Task: estimate the r²SCAN+rVV10 result for an O atom (bonded to H and S) of gaseous methanesulfonic acid (MeSO3H) (isolated molecule).
Answer: O-H bond distance 0.97 angstrom and O-S bond distance 1.61 angstrom

Task: estimate the PBE0-D3(BJ)/SMD//B3LYP-D4 result for the combined attack of H₃PO₄(aq) and H₃O⁺(aq) that cleaves the Si–N bond in silicon nitride modeled as the cluster Si(OH)₃-NHSiH₃ (3 more waters included explicitly, 1 mol dm⁻³ etchant with its components already associated, proceeds associatively) (remark: this method missed its lab check; ωB97M-V's Si-N barriers are far below those from measured etch rates).
Answer: free energy of activation ΔG_act (25 °C, max. rise from reactants or any prior minimum) 29.9 kJ/mol and decadic logarithm of the Eyring–Polanyi rate per bond in s⁻¹ at 25 °C with the pre-formed etchant complex at 1 mol dm⁻³ 7.6

Task: estimate the r²SCAN + T-matrix and Boltzmann transport result for Ni on Mg's site in MgO (Fm-3m) (charge +2, no free-carrier scattering, 1e20 defects/cm³) (remark: this method missed its lab check on dopants that give free carriers; the defect's scattering is probably a little low).
Answer: lattice thermal conductivity κL at 200 K 67.2 W/m·K, lattice thermal conductivity κL at 400 K 33.1 W/m·K and lattice thermal conductivity κL at 600 K 21.6 W/m·K

Task: estimate the r²SCAN + Boltzmann transport result for bcc-Mo(110) + 1 H adatom/cell (112 Å² surface supercell) (remark: this method missed its lab check).
Answer: 1 - p (0 for a specular surface) 0.179, thickness-normalized surface resistivity contribution, Δρ·t per surface, thick film, current-direction average 1.88 μΩ cm nm, excess resistivity × film thickness per surface, thick-film limit, for current flow along [001] 2.19 μΩ cm nm, excess resistivity × film thickness per surface, thick-film limit, for current flow along [1-10] 1.57 μΩ cm nm, σd (diffuse scattering, per defect) 8.1 Å² and increase in ρt over the clean surface, normalized to 1 defect per nm² 0.86 μΩ cm nm

Task: estimate the ωB97X-D3(BJ) result for the reactant complex of the gas-phase ligand exchange Cu(Me-amd) + Si2H6 → CuH + CH3NC(CH3)N(CH3)SiH2SiH3 (singlet; Me-amd: N,N'-dimethylacetamidinate).
Answer: distance between the Cu and N atoms whose bond is broken in the reaction 1.99 angstrom, bond order (Mayer) of the Cu–N bond broken on going from reactants to products 1.06, distance between the Si and H atoms whose bond is broken in the reaction 1.49 angstrom, bond order (Mayer) of the Si–H bond broken on going from reactants to products 0.93, r(Cu–H) for the bond made in the reaction 2.87 angstrom and MBO(Cu–H) for the bond formed during the reaction 0.00

Task: estimate the HSE06 ΔSCF on r²SCAN+rVV10 geometries result for a Hf atom (in C6H18HfN3; bonded to 3 N, and to 2 N of the surface) of the adsorbed product of the step N-H* + HfCp(NMe2)3 → N-Hf(NMe2)3* + CpH on β-Si3N4(0001) with 6.0 NH2 and 6.0 NH per nm² (coverage 0.67 per nm²) (remark: not checked against measurements; the product may have lower forms; less sure for a transition metal in a compound).
Answer: Hf 4f7/2 CLS (reference: Hf coordinated to 3 N and 5 C in a free CpHf(NMe2)3 molecule) -1.23 eV

Task: estimate the optB88-vdW//rev-vdW-DF2 result for Ti(NH)Cl(ads) → TiNCl(ads) + H(ads) on TiN(100) with mixed N/Ti termination (remark: this method puts whole depositions too far uphill).
Answer: reaction energy relative to isolated adsorbed species, without coadsorbate interactions 0.90 eV

Task: estimate the harmonic transition-state theory on r²SCAN+rVV10//rev-vdW-DF2 result for the CNH₂_ad → NH₂_ad + Cad step on the Al-terminated γ-TiAl(110) slab (remark: the same calculation in rev-vdW-DF2 missed its lab check on barriers; the slab's lower magnetic state isn't used).
Answer: base-10 logarithm of the forward reaction rate constant in s⁻¹ at 200 °C 6.1, base-10 logarithm of the forward reaction rate constant in s⁻¹ at 300 °C 7.4, base-10 logarithm of the forward reaction rate constant in s⁻¹ at 400 °C 8.3 and log10 of the backward rate constant in site⁻¹ s⁻¹ at 300 °C and unit coverages 0.0

Task: estimate the rev-vdW-DF2//r²SCAN+rVV10 result for the reaction [C4H9S]* + MoO2Cl2 → Cl* + [C4H9S]MoO2Cl at a full inhibitor layer of butanethiol (bound by BuSH + OH* → C4H9S* + H2O; 5.2 per nm²) on amorphous InGaZnO₄ with 6.9 OH per 100 Å² of surface (1.16 nm² periodic slab model) (remark: not checked against measurements; one patch of a glass that a learned potential made; the slab has a lower form).
Answer: adsorbed-product state energy with respect to the isolated reactants -0.43 eV and ΔE, separated reactants → separated products 0.22 eV

Task: estimate the r²SCAN+rVV10 result for the reaction O-GaMe2* + H → O-GaMe(CH2)* + H2 (hydrogen abstraction by a radical; following O-H* + GaMe3 → O-GaMe2* + CH4; the grafted Ga is bonded to one O and one OH of the surface) on α-cristobalite SiO2(101) with 4.9 single silanols per nm² (1.63 nm² cell) (remark: not checked against measurements).
Answer: energy barrier relative to the adsorbed reactants 0.22 eV, transition-state energy relative to the separated reactants 0.20 eV, reverse barrier (from an intermediate) 0.43 eV and largest energy rise from any state to any later state along the reaction coordinate, including product desorption 0.22 eV

Q: What does hybrid DFT (HSE06) give for Y on Ti's site in rutile TiO2 (P42/mnm) (with the pure elements as reservoirs) (remark: a hybrid suits this metal reservoir poorly; not checked against measurements)?
A: The defect formation energy E^f for a mid-gap Fermi level is 0.74 eV, the defect charge state q (EF at midgap) is -1 e, the formation energy in the +1 charge state with the Fermi level at the valence band maximum is 1.13 eV and the formation energy in the -1 charge state with the Fermi level at the valence band maximum is 2.44 eV.

Q: What does PBEsol on HSE06 geometries give for the Va_O-F_O complex in monoclinic HZO (HfZrO₄) (Pc) (polar orthorhombic phase, Hf and Zr in alternate (001) planes, charge 0, spin 1/2, on the O site with 2 Hf and 1 Zr at a mean 2.11 Å and the O site with 2 Hf and 2 Zr at a mean 2.19 Å, about C1 symmetry, nucleus: Zr with 6 O at 2.07 to 2.25 Å, with the most spin)?
A: The Voronoi atomic spin population ρ is 0.200 electrons.

Q: What does r²SCAN+rVV10 give for the reaction Si-Si + HF → Si-F + H-Si of one molecule with one Si-Si bond in SiN:H (Si-rich, amorphous, H content 13 at.%, model Si₅₂N₅₆H₁₆) (at one 2.56 Å bond picked for a low transition state, with the attacked Si bonded to 1 H, 2 N and 1 Si, and the leaving Si to 1 N and 3 Si at angles of 89°, 118° and 126° to the bond) (remark: not checked against measurements; the glass is a bond-switching model)?
A: The reactant complex energy with respect to the isolated molecule and the empty glass is -0.73 eV.

Task: estimate the B2GP-PLYP-D3(BJ)//ωB97X-D3(BJ) result for the gas-phase ion-pair formation e⁻ + GeH3Me → GeH3⁺ + CH3⁻ + e⁻ (remark: not checked against measurements).
Answer: thermochemical threshold at 0 K 11.23 eV

Q: What does r²SCAN+rVV10 give for the reaction [C7H5O]* + HfCp(NMe2)3 → NMe2* + [C7H5O]Hf(C5H5)(NMe2)2* (HfCp(NMe2)3 = (cyclopentadienyl)tris(dimethylamido)hafnium) at a full inhibitor layer of benzaldehyde (bound by benzaldehyde → C7H5O* + ½ H2; 2.5 per nm²) on clean Ru(0001) (1.57 nm² periodic slab model) (remark: not checked against measurements; a higher saddle may lie on the way; a surface atom is drawn up, over an unknown barrier; from a constrained structure, not a true saddle)?
A: The transition-state energy relative to the separated reactants is 1.31 eV and the activation energy from the adsorbed state is 2.32 eV.

Task: estimate the ωB97M-V//ωB97X-D3(BJ) result for the gas-phase dissociative electron attachment e⁻ + SiHEt2 → SiHEt⁻ + C2H5 (remark: not checked against measurements).
Answer: thermochemical threshold at 0 K 1.77 eV

Q: What does DFT (r2SCAN) give for an O atom (bonded to 2 Ga and 1 Zn; 3.93 Å from the defect) at an O vacancy holding one H (charge +1; as H on metal; the missing O was bonded to 2 Ga and 1 Zn; nearest metals Ga at 1.8 Å, Zn at 2.3 Å, Ga at 2.3 Å, Zn at 3.1 Å and Ga at 3.1 Å) in amorphous multicomponent oxide with In, Ga and Zn cations in a mole ratio of 1:3:6 (remark: such values missed their lab check; a learned potential made the glass)?
A: The C_Q(¹⁷O) is 5.76 MHz and the asymmetry ηQ of the quadrupole coupling tensor is 0.54.

Task: estimate the r²SCAN+rVV10 result for the reaction Si-N + NH3 → Si-NH2 + H-N of one molecule with one Si-N bond in non-crystalline SiBCN with 8 atom % H (represented by Si₂₈B₂₄N₅₄C₈H₁₀) (transition state for attack at the Si of one SiN4 unit, on a typical 1.75 Å bond whose leaving N is shared by 3 Si at 99° and 125° to it) (remark: the glass is a bond-switching model; the attacked bond doesn't fully break).
Answer: imaginary vibrational frequency with the remaining glass atoms frozen 668 cm^-1, Si···N separation of the attacked centre and the leaving atom 1.87 angstrom, Si–N distance (attacked atom to the molecule's N) 1.93 angstrom, d(N_molecule–H_transferred) 1.68 angstrom and N···H distance (leaving atom to transferred atom) 1.13 angstrom

Task: estimate the ωB97M-V//ωB97X-D3(BJ) result for the gas-phase dissociative ionization e⁻ + SnMe2 → SnMe⁺ + CH3 + 2 e⁻ (remark: not checked against measurements).
Answer: thermochemical threshold at 0 K 9.09 eV

Q: What does a collision-limit estimate on ωB97M-V//PBE0-D3(BJ) with Lindemann falloff give for the gas-phase reaction CH3CH(CH3)CH3 → CH3C(CH3)CH3 + H (remark: not checked against measurements)?
A: The common logarithm of an upper bound to k in s⁻¹ at 300 °C, N₂ bath gas at 100 Pa is -18.8.

Q: What does ωB97X-D3(BJ) give for the gas-phase silylation ZrF4 + Si2H6 → Zr(SiH3)F3 + SiH3F?
A: The activation entropy at 298 K and 1 bar relative to the separated reactants on the singlet surface is -152.6 J/(mol K) and the ΔZPVE from the separated reactants to the singlet TS is 6.0 kJ/mol.

Q: What does DFT (r2SCAN) give for Hf₀.₅Zr₀.₅O₂:Ba (Pca2₁, 3.12% cation-site substitution, 1.56% of O sites vacant for charge balance) ((111) film with εxx = εyy = -3% in the film plane, one quasirandom Zr₁₆Hf₁₅BaO₆₃ supercell, monodomain, index 1 for the long axis, index 3 for the polarization direction relative to fluorite) (remark: not checked against measurements)?
A: The stiffness matrix element C11 is 415 GPa, the stiffness matrix element C22 is 378 GPa, the stiffness matrix element C33 is 367 GPa, the stiffness matrix element C23 is 124 GPa, the stiffness matrix element C13 is 132 GPa and the stiffness matrix element C12 is 167 GPa.

Task: estimate the DFT (r2SCAN) result for a threefold-coordinated Ga with a dangling bond, bonded to two As and one O, near the interface of Al₂O₃ on the Ga-terminated GaAs(001) surface (0.8 Å into the GaAs from interface 1, the upper cation-terminated (001) face of GaAs against Al2O3, total charge 0, reaction: Ga• + HF → Ga-F + H) (remark: one path at one site in one model; the released atom ends up bonded, not free; not checked against measurements).
Answer: energy at the top of the minimum-energy path relative to the unreacted neutral dangling bond and isolated HF -0.14 eV and E(separated products) − E(separated reactants) 0.04 eV

Task: estimate the RPBE//r²SCAN+rVV10 result for the reaction GeH3SiH3(g) → GeH2SiH3* + H* (dissociative adsorption) at two bonded surface atoms (bare Si and bare Si) on otherwise H-covered Si(110) (1.25 nm² cell) (remark: r2SCAN+rVV10 missed its lab check on barriers).
Answer: energy barrier relative to the adsorbed reactants 0.34 eV, transition-state energy relative to the separated reactants 0.46 eV, reverse activation barrier Ea,r 2.16 eV and maximum cumulative rise in energy from any state to a later one on the reaction profile, net of any dips 0.46 eV

Task: estimate the DFT (r2SCAN) result for a Ga atom (bonded to 4 O; 3.58 Å from the defect) at interstitial H (charge +1; as a hydroxyl; nearest metals Zn at 2.5 Å, Zn at 2.7 Å, Zn at 2.8 Å, In at 2.9 Å and Ga at 3.6 Å) in amorphous multicomponent oxide with In, Ga and Zn cations in a mole ratio of 4:2:3 (remark: such values missed their lab check; a learned potential made the glass).
Answer: ⁷¹Ga NMR quadrupolar coupling parameter C_Q 16.0 MHz and asymmetry ηQ of the quadrupole coupling tensor 0.34

Task: estimate the DFT (r2SCAN) result for monoclinic hafnia (HfO₂) (P2₁/c) (baddeleyite type, a < b < c, β = 100°, shear plane (110), shear direction [001], all other σij = 0) (remark: past the peak, where the crystal may have given way).
Answer: true shear stress at a shear strain of 14% 6.96 GPa

Q: What does HSE06 on r²SCAN geometries give for an excess K atom in borophosphosilicate glass with B/Si = 3/14 and P/Si = 2/14 (Fermi level in the centre of the gap) (remark: not checked against measurements; the glass is a bond-switching model)?
A: The energetically favored charge state is 1 e.

Q: What does DFT (r2SCAN) give for one added water molecule (whole or as two hydroxyls) in amorphous In-Zn oxide (In:Zn = 5:1) (charge 0, as two hydroxyls, with O bonded to In at 2.23 Å, In at 2.32 Å, In at 2.50 Å, and O bonded to In at 2.14 Å, In at 2.31 Å, In at 2.41 Å) (remark: a learned potential made the glass)?
A: The largest harmonic vibrational wavenumber with only the defect atoms free to move is 3679 cm^-1 and the Bader charge averaged over those O atoms is -1.28 e.

Task: estimate the DFT (LDA) result for wz-Ga₀.₇₅Sc₀.₂₅N with a cation-site La concentration of 12.5% (0 GPa, Ga₃₀Sc₁₂La₆N₄₈ quasirandom supercell, single configuration) (remark: the same calculation in r2SCAN+rVV10 missed its lab check).
Answer: ordinary component of the high-frequency dielectric tensor, E ⊥ c 6.72 and ε∞ parallel to c 6.89

Q: What does HSE06 on r²SCAN geometries give for an O atom (bonded to 3 In and 1 Zn; 3.08 Å from the defect) at an O vacancy (charge 0; the missing O was bonded to 4 In; nearest metals In at 1.6 Å, In at 2.0 Å, In at 2.2 Å, In at 2.6 Å and Ga at 3.7 Å) in amorphous multicomponent oxide with In, Ga and Zn cations in a mole ratio of 4:1:1 (remark: such values missed their lab check; a learned potential made the glass; it may ionize in a larger cell)?
A: The C_Q(¹⁷O) is 3.19 MHz.

Q: What does DFT (r2SCAN) give for a substrate-free layer, 1.84 nm thick, parallel to the (111) plane of cubic cobalt disilicide (CoSi₂) (Fm-3m) (18 atomic planes, both sides ending in Si 0.77 Å above the adjacent Co plane as cut, ordered H overlayer adsorbed on the upper side at 8.2 atoms nm⁻², current in the [1-21] direction at 300 K) (remark: not checked against measurements)?
A: The Sharvin conductance per unit width with EF shifted by -0.2 eV is 17.2 G₀/nm, the Sharvin conductance per unit width with EF shifted by -0.1 eV is 16.3 G₀/nm, the Sharvin conductance per unit width with EF shifted by +0.1 eV is 15.3 G₀/nm and the Sharvin conductance per unit width with EF shifted by +0.2 eV is 14.3 G₀/nm.

Task: estimate the rev-vdW-DF2 result for Y adatom on free-standing O-doped 1H-TaS₂ monolayer (one upper-face S replaced by O) (at the transition state for crossing the sheet).
Answer: distance of closest approach between Y and Ta atoms 3.21 angstrom and distortion energy of the sheet 6.76 eV